DFT results

Formula & Theory & Stretched C-H bond length in the TS geometry (bond breaking) [angstrom] & H-O bond length in the transition state (forming bond) [angstrom] & Transition-state imaginary-mode wavenumber with immobile slab atoms, sign dropped [1/cm] & net Bader charge of the adsorbate at the transition state [e] & ZPVE correction to the forward barrier height [eV] \\
\hline
the reaction C2H4* + O* → CH2CH* + OH* on Mo(110) & rev-vdW-DF2 & 1.61 & 1.26 & 1525 & -1.71 & -0.14 \\
surface reaction CH$_3$CC(ads) + O(ads) → CH$_2$CC(ads) + OH(ads) on Co(0001) & rev-vdW-DF2 & 1.48 & 1.17 & 1305 & -1.40 & -0.16 \\